Relaxed structures from a DFT study of interstitial H near the interface of amorphous Al2O3 on β-Ga2O3(-201)

They can include metastable forms and reference structures, such as a clean host or a free molecule. Learned potentials proposed many of the starting structures, and made any amorphous part.

A periodic cell (Al96Ga120HO324, charge -1), relaxed in HSE06:
541
Lattice="10.9108 10.5813 0 -10.2616 10.5813 0 0 0 25.3893" pbc="T T T"
Al 0.469 9.943 0.032
Al 0.778 20.504 0.02
Ga -4.62 8.693 0.114
Ga 5.963 8.682 0.113
Ga 3.666 6.66 0.219
Ga 3.993 17.245 0.204
Ga -0.388 12.852 0.345
Ga -0.719 2.246 0.354
Ga 1.678 4.236 0.439
Ga -2.417 10.733 0.435
Ga 8.148 10.723 0.415
Ga 2.01 14.824 0.424
O 3.365 4.855 0.818
O -5.144 6.948 0.768
O 5.439 6.941 0.774
O 3.696 15.441 0.813
O -2.982 9.084 1.026
O 7.598 9.076 1.027
O 0.981 2.665 1.073
O 0.391 5.515 1.071
O -5.829 9.954 1.108
O 4.759 9.955 1.104
O 1.311 13.261 1.076
O 0.72 16.1 1.067
O -2.198 6.134 1.168
O 9.911 11.042 1.171
O -0.661 11.058 1.181
O -6.384 12.49 1.238
O 4.205 12.491 1.24
O -4.06 14.593 1.158
O 6.53 14.598 1.158
O -1.876 16.714 1.171
O 2.608 7.693 1.298
O -0.099 8.496 1.325
O -8.745 10.422 1.314
O 1.848 10.429 1.324
O -3.616 12.014 1.265
O 6.972 12.014 1.264
O 2.934 18.271 1.288
O 0.221 19.071 1.313
O -1.77 3.383 1.419
O -1.443 13.967 1.432
Ga -4.138 5.893 2.007
Ga -3.815 16.47 2.016
Ga -5.929 14.345 2.083
Ga 4.659 14.347 2.078
Ga -1.899 8.033 2.186
Ga -7.376 9.275 2.161
Ga 3.214 9.28 2.168
Ga -8.191 12.182 2.228
Ga 2.395 12.189 2.229
Ga 1.36 17.766 2.242
Ga -1.578 18.607 2.182
Ga 1.036 7.196 2.259
Ga -5.197 11.376 2.415
Ga 5.389 11.377 2.417
Ga -1.209 4.95 2.479
Ga -2.996 13.483 2.48
Ga 7.591 13.483 2.478
Ga -0.888 15.528 2.485
Ga 0.255 10.115 2.633
Ga 0.578 20.688 2.622
O 4.929 5.316 3.114
O -3.475 7.369 3.139
O 7.11 7.366 3.144
O 5.258 15.899 3.109
O 2.753 3.216 3.152
O 3.084 13.798 3.154
O -0.695 6.719 3.266
O -6.951 10.971 3.297
O 3.637 10.971 3.301
O -4.762 13.109 3.337
O 5.827 13.109 3.334
O -0.371 17.297 3.262
O -2.92 4.638 3.361
O 2.073 6.031 3.433
O -6.299 8.187 3.415
O 4.287 8.186 3.42
O 1.48 8.838 3.42
O -1.339 9.46 3.447
O 9.249 9.453 3.442
O -2.602 15.22 3.366
O 2.397 16.611 3.426
O 1.806 19.414 3.407
O 0.616 1.081 3.473
O -4.134 10.258 3.509
O 6.452 10.255 3.508
O 0.943 11.668 3.481
O -0.064 3.93 3.569
O -1.942 12.349 3.605
O 8.647 12.347 3.598
O 0.259 14.512 3.575
Ga 3.783 6.497 3.965
Ga -4.602 8.539 4.013
Ga 5.984 8.537 4.018
Ga 4.107 17.079 3.952
Ga -0.582 2.267 4.145
Ga 1.658 4.36 4.074
Ga 1.982 14.94 4.07
Ga -2.475 10.688 4.164
Ga 8.114 10.684 4.153
Ga -0.259 12.85 4.155
Ga -0.825 6.882 5.142
Ga -0.501 17.457 5.137
Ga -3.02 4.767 5.211
Ga -7.061 11.101 5.157
Ga 3.521 11.1 5.161
Ga -4.877 13.227 5.201
Ga 5.707 13.226 5.195
Ga -2.696 15.344 5.219
Ga 1.71 19.534 5.248
Ga 1.385 8.955 5.263
O -1.314 5.204 5.722
O 0.86 7.274 5.739
O -7.513 9.428 5.738
O 3.075 9.427 5.747
O -5.36 11.537 5.711
O 5.225 11.536 5.709
O 7.405 13.66 5.744
O -0.99 15.783 5.725
O 1.183 17.856 5.732
O -3.181 13.658 5.752
O 1.507 4.485 5.938
O 3.678 6.6 5.87
O -4.716 8.703 5.894
O 5.87 8.699 5.899
O 4.559 14.417 5.949
O 1.83 15.066 5.934
O 4.003 17.182 5.858
O -0.707 2.389 5.993
O -4.165 5.957 5.957
O -1.968 8.055 5.959
O 0.212 10.166 5.995
O -2.572 10.838 6.003
O 8.015 10.832 5.992
O -8.186 12.295 5.973
O 2.393 12.292 5.975
O -0.386 12.971 6.003
O -6.025 14.42 5.955
O -3.844 16.534 5.961
O -1.647 18.626 5.957
O 0.536 20.744 5.982
Ga 4.106 8.347 6.949
Ga -6.48 8.351 6.935
Ga 5.183 15.963 6.946
Ga 0.506 1.136 6.981
Ga 2.692 3.253 6.985
Ga -0.29 4.145 6.989
Ga 4.864 5.377 6.963
Ga 1.908 6.233 6.966
Ga -3.527 7.493 6.965
Ga 7.059 7.481 6.97
Ga -1.351 9.593 7.001
Ga 9.235 9.585 6.985
Ga -4.325 10.487 6.982
Ga 6.26 10.479 6.973
Ga 0.828 11.72 6.999
Ga -2.153 12.612 7.031
Ga 8.435 12.609 7.012
Ga 3.007 13.834 6.979
Ga 0.029 14.723 6.997
Ga 2.23 16.812 6.954
O 2.526 7.788 7.947
O 2.853 18.367 7.937
O 0.923 2.906 7.992
O -1.855 3.578 8.001
O 3.116 5.029 8
O 0.348 5.666 7.996
O -5.304 7.13 7.975
O 5.283 7.121 7.987
O -3.127 9.234 7.997
O 7.461 9.226 7.989
O -5.874 9.897 7.961
O 4.716 9.897 7.965
O -0.945 11.365 8.017
O 9.641 11.362 7.997
O -3.719 12.033 8.002
O 6.871 12.03 7.99
O 1.245 13.488 8.001
O -1.533 14.163 8.012
O 3.437 15.61 7.985
O 0.675 16.248 7.991
O -2.493 6.424 8.217
O -0.304 8.518 8.215
O -8.716 10.643 8.198
O 1.876 10.642 8.213
O -6.521 12.775 8.215
O 4.057 12.769 8.203
O -4.355 14.895 8.23
O 6.226 14.899 8.208
O -2.172 16.992 8.226
O 0.014 19.099 8.208
Ga -7.023 11.091 8.748
Ga -3.005 4.764 8.803
Ga -0.803 6.852 8.8
Ga 1.386 8.964 8.779
Ga 3.569 11.088 8.76
Ga -4.844 13.226 8.827
Ga 5.734 13.227 8.787
Ga -2.677 15.336 8.845
Ga -0.48 17.429 8.793
Ga 1.709 19.543 8.76
Ga -5.401 7.259 9.846
Ga 0.797 3.048 9.853
Ga 3.015 5.15 9.88
Ga 5.194 7.222 9.863
Ga -3.227 9.378 9.869
Ga 7.357 9.352 9.856
Ga -1.061 11.499 9.886
Ga 9.524 11.491 9.857
Ga 1.117 13.626 9.87
Ga 3.316 15.734 9.86
O 0.31 1.361 10.387
O 2.499 3.468 10.394
O -3.711 7.691 10.417
O 6.882 7.674 10.422
O -1.521 9.796 10.394
O 9.048 9.806 10.396
O 0.651 11.928 10.394
O 2.829 14.048 10.389
O 5.012 16.17 10.42
O 4.701 5.565 10.467
O -0.358 4.241 10.633
O -6.564 8.442 10.62
O 4.027 8.422 10.612
O 1.272 9.085 10.634
O -4.378 10.588 10.62
O 6.201 10.569 10.601
O -7.153 11.21 10.597
O 3.464 11.211 10.615
O -2.214 12.704 10.643
O 8.37 12.694 10.627
O 5.631 13.351 10.647
O -0.044 14.813 10.643
O 1.587 19.672 10.611
O -3.105 4.895 10.668
O 1.844 6.334 10.671
O -0.907 6.99 10.663
O -4.946 13.353 10.686
O -2.776 15.467 10.707
O 2.166 16.921 10.662
O -0.578 17.57 10.652
Ga -1.912 3.658 11.65
Ga -5.932 9.998 11.611
Ga 4.654 9.979 11.607
Ga -8.904 10.864 11.608
Ga 1.687 10.864 11.637
Ga 6.813 12.107 11.64
Ga -6.728 12.995 11.648
Ga -0.168 19.317 11.649
Ga 0.269 5.772 11.687
Ga -2.689 6.643 11.713
Ga 2.469 7.873 11.655
Ga -0.499 8.749 11.679
Ga -3.75 12.129 11.714
Ga 3.871 12.996 11.656
Ga -1.598 14.229 11.725
Ga 6.033 15.119 11.706
Ga 0.59 16.339 11.68
Ga -2.357 17.203 11.724
Ga 2.783 18.463 11.656
Ga -4.522 15.073 11.813
O -7.727 9.616 12.65
O 2.902 9.6 12.649
O 0.136 10.292 12.629
O -8.287 12.401 12.614
O 2.33 12.399 12.614
O 4.459 14.554 12.644
O -1.726 18.765 12.647
O 0.442 20.879 12.602
O -4.262 6.082 12.695
O -2.057 8.177 12.673
O -5.592 11.726 12.659
O 5.072 11.757 12.706
O 7.261 13.885 12.727
O -6.149 14.535 12.672
O -3.927 16.66 12.721
O -0.868 2.585 12.826
O -1.463 5.417 12.762
O 0.68 7.548 12.792
O -4.889 8.931 12.838
O 5.7 8.918 12.813
O -2.661 10.984 12.783
O 7.857 11.029 12.824
O -0.497 13.145 12.824
O -3.283 13.846 12.83
O 1.642 15.264 12.842
O -1.118 16.012 12.773
O 1.018 18.143 12.764
O 1.301 4.69 12.863
O 3.797 17.443 12.942
O 3.466 6.849 12.953
Ga 9.55 11.487 13.345
Ga 0.824 3.007 13.388
Ga 5.164 7.288 13.447
Ga -3.208 9.372 13.438
Ga 7.379 9.356 13.408
Ga -1.01 11.492 13.401
Ga 1.177 13.587 13.399
Ga 3.301 15.747 13.447
Ga 2.971 5.155 13.471
Ga -5.42 7.294 13.46
Al -7.836 9.742 14.417
Al 2.83 9.706 14.418
Al -5.675 11.756 14.456
Al 5.014 11.78 14.512
Al 7.222 13.951 14.524
Al -1.436 5.486 14.577
Al 0.55 7.673 14.608
Al -1.072 16.088 14.602
Al 0.874 18.263 14.575
O -4.018 12.111 14.764
O -6.185 10.121 14.921
O 4.486 10.132 14.923
Al -3.269 13.774 14.864
O 6.642 12.331 14.979
O -2.037 3.877 15.055
O 0.179 5.999 15.114
O 1.68 10.81 15.085
O -8.986 10.858 15.127
O -1.553 14.47 15.103
O 0.557 16.608 15.086
O 0.733 2.942 15.216
O 2.167 8.227 15.151
O 7.28 9.493 15.245
O -1.154 11.617 15.221
O 9.409 11.581 15.178
O 1.164 13.495 15.216
O -4.58 15.034 15.22
O 6.007 15.093 15.208
O 3.248 15.65 15.25
O 2.463 18.844 15.157
O 2.887 5.052 15.28
O -2.578 6.656 15.296
O -5.245 7.359 15.311
O 5.358 7.368 15.289
O -3.308 9.438 15.288
O -2.238 17.252 15.297
O -0.624 8.78 15.437
O -6.753 12.881 15.356
O 3.895 12.883 15.362
O -0.288 19.366 15.386
Al -3.83 16.604 15.831
Al -4.159 6.044 15.905
Al 2.228 12.24 15.987
Al -8.425 12.313 16.015
Al -3.116 11.289 16.141
Al 7.639 11.265 16.113
Al -6.204 14.47 16.105
Al 4.404 14.479 16.108
Al -0.952 2.751 16.205
Al -5.055 9.039 16.167
Al 5.586 9.047 16.154
Al -0.137 10.407 16.211
Al 10.486 10.379 16.174
Al -0.422 13.434 16.279
Al 1.344 5.163 16.445
Al -2.168 8.207 16.352
Al 8.451 8.299 16.411
Al 1.772 15.821 16.453
O -2.948 13.09 16.609
Al 2.344 8.313 16.95
O -4.691 10.686 17.035
O 5.989 10.72 17.045
O 8.296 12.862 17.049
Al 2.628 18.94 16.964
O 0.102 1.413 17.117
O 0.609 11.918 17.051
O -0.143 4.2 17.176
O 3.963 9.037 17.244
O 8.729 10.238 17.235
O 0.38 14.904 17.154
O 1.499 6.792 17.343
O -3.835 8.085 17.344
O 6.761 8.146 17.345
O -6.663 9.042 17.265
O -1.915 10.459 17.292
O 2.573 4.163 17.436
O -3.647 5.261 17.385
O 3.077 14.838 17.423
O -3.429 15.931 17.383
O 1.833 17.418 17.363
O 1.349 20.096 17.434
O 1.035 9.442 17.458
O 3.006 11.593 17.542
O -7.679 11.627 17.551
O -1.292 7.206 17.691
O 5.46 14.092 17.684
O -5.259 14.161 17.706
O -0.98 17.794 17.689
Al -6.21 10.712 17.913
Al 4.465 10.7 17.917
H -0.988 13.187 17.883
Al -3.398 14.073 18.013
Al 7.308 13.986 18.087
Al -9.212 11.041 18.289
Al 1.485 10.983 18.267
Al -2.12 16.584 18.346
Al -2.38 5.951 18.364
Al 3.719 4.143 18.741
Al 0.324 7.441 18.677
Al 4.185 14.714 18.738
Al 0.604 17.929 18.7
Al 8.121 11.121 18.819
Al -0.207 14.516 18.781
Al -0.38 4.112 18.911
Al -2.479 11.122 18.902
O -2.132 4.263 18.988
O -1.932 14.928 18.965
Al -3.96 8.272 19.114
Al 6.613 8.306 19.109
O -3.619 12.525 19.111
O 6.965 12.498 19.176
O 0.35 16.286 19.532
O 0.1 5.756 19.551
O 2.092 7.916 19.632
O 2.432 18.481 19.646
O 4.113 5.57 19.69
O -3.106 6.807 19.726
O -5.663 8.348 19.715
O 4.906 8.357 19.714
O -3.056 9.624 19.741
O 7.539 9.653 19.715
O -5.895 11.034 19.655
O 4.711 11.023 19.669
O 4.529 16.155 19.684
O -2.813 17.437 19.727
O 0.444 2.879 19.861
O -0.294 8.583 19.927
O 1.475 10.754 19.944
O 9.47 11.264 19.89
O 0.744 13.447 19.866
O 0.035 19.157 19.907
O -9.104 10.759 19.954
O -1.155 11.246 19.987
O -6.807 13.526 20.012
O 3.806 13.527 19.993
Al 3.593 7.196 20.131
Al 3.937 17.762 20.127
Al -5.039 12.665 20.247
Al 5.544 12.648 20.276
Al 1.913 3.066 20.83
Al 1.223 9.113 20.843
Al -6.177 9.722 20.79
Al 4.41 9.723 20.803
Al 2.235 13.655 20.783
Al 1.551 19.672 20.82
Al -0.069 1.265 20.909
Al -1.526 9.592 20.893
Al 9.056 9.593 20.859
Al 0.263 11.863 20.905
O -4.475 14.302 20.967
O 6.128 14.297 20.982
Al 5.007 5.301 21.341
Al 0.311 5.822 21.3
Al 0.614 16.358 21.258
Al -2.604 6.49 21.398
Al 5.353 15.882 21.354
Al -2.288 17.067 21.38
O 1.981 15.233 21.648
O 1.642 4.655 21.677
O -1.356 5.23 21.838
O -6.495 6.866 21.813
O 4.085 6.873 21.811
O -7.678 9.429 21.761
O 2.91 9.431 21.767
O -1.934 8.017 21.93
O 0.03 10.227 21.941
O -4.835 12.054 21.949
O 1.893 12.412 21.94
O -1.052 15.804 21.854
O -1.626 18.604 21.917
O 0.329 20.809 21.916
O 1.547 1.821 21.962
O 0.899 7.312 22.008
O 5.724 12.053 21.977
O 1.198 17.857 21.984
O -4.18 6.242 22.084
O 6.396 6.233 22.073
O -5.058 9.325 22.087
O 5.534 9.32 22.092
O -1.104 2.201 22.247
O 8.139 10.533 22.33
O -0.772 12.781 22.266
O -2.44 10.505 22.37
O 4.273 4.407 22.768
Al 5.481 7.643 22.821
Al -5.108 7.651 22.823
Al -4.108 10.648 22.752
Al 6.48 10.648 22.75
Al -4.667 13.711 22.75
Al 5.919 13.712 22.765
O 4.606 14.992 22.774
Al -1.707 3.729 22.904
Al -1.387 14.31 22.908
Al 2.955 15.338 23.146
Al 2.632 4.758 23.17
Al -0.989 11.217 23.224
Al 9.581 11.214 23.213
O -3.404 3.689 23.496
Al -7.496 9.402 23.547
O -3.087 14.264 23.494
Al 3.101 9.408 23.555
Al 1.719 1.715 23.682
Al 0.969 7.371 23.736
Al -1.966 8.313 23.67
Al 2.054 12.302 23.662
Al 1.284 17.932 23.707
Al -1.644 18.871 23.659
O -3.674 7.978 23.986
O 6.91 7.965 23.986
O 2.042 3.405 24.149
O -7.228 11.106 24.102
O 3.371 11.113 24.098
O 2.368 13.991 24.137
O 2.186 6.131 24.219
O -0.729 7.049 24.247
O -6.329 8.158 24.187
O 4.264 8.159 24.191
O 2.508 16.705 24.207
O -0.411 17.619 24.242
O 1.837 19.513 24.25
O 1.53 8.946 24.271
O 0.226 1.016 24.361
O -0.853 4.153 24.412
O -1.16 9.726 24.423
O 9.406 9.719 24.403
O 0.565 11.609 24.366
O -5.009 12.987 24.397
O 5.587 12.993 24.411
O -0.534 14.72 24.428
O -4.416 10.495 24.501
O 6.19 10.497 24.505
O 8.578 12.249 24.686
O -2.008 12.25 24.696
Al -5.79 11.545 25.143
Al 4.805 11.548 25.146
Al -3.463 13.443 25.142
Al 7.135 13.45 25.147
Al -1.009 5.662 25.298
Al -0.686 16.239 25.302
